formula & case & functional & remark & result \\
\hline
TiO₂(101) (anatase, clean surface) & Ti atom (bonded to 4 Cl, and to 2 O of the surface) of intact adsorbed TiCl4, adsorbed at an areal density of 0.86/nm² & PBEsol ΔSCF on r2SCAN+rVV10 geometries & not checked against measurements; less sure for a transition metal in a compound & ΔEB(Ti 2p3/2) relative to Ti bound to 4 Cl in TiCl₄(g) -1.61 eV \\
clean TiN(100) surface & surface Ti atom (bonded to 5 N, and to Cl of the adsorbate; level with the adsorbate-free surface's top heavy atom; one of 3 alike) beside intact adsorbed WOCl4, adsorbed at an areal density of 0.86/nm² & r2SCAN ΔSCF on r2SCAN+rVV10 geometries & its lab check passed, but had no case like this & Ti 2p3/2 core-level shift with respect to the substrate line 0.31 eV; Ti 2p3/2 initial-state shift vs. the substrate line 0.38 eV; Ti 2p3/2 XPS shift due to final-state effects, measured from the substrate's own peak -0.07 eV \\
bare C54-TiSi2(001) & surface Ti atom (bonded to 8 Si, and to O and C of the adsorbate; level with the adsorbate-free surface's top heavy atom) beside intact adsorbed Mo(CO)6, coverage 0.64 per nm² & r2SCAN ΔSCF on r2SCAN+rVV10 geometries & its lab check passed, but had no case like this; the thin slab distorts; the surface is metastable, as it has a lower form; at best metastable, as a reacted form is lower & Ti 2p3/2 core-level shift with respect to the substrate line 0.56 eV; Ti 2p3/2 initial-state shift vs. the substrate line 0.88 eV; Ti 2p3/2 XPS shift due to final-state effects, measured from the substrate's own peak -0.32 eV \\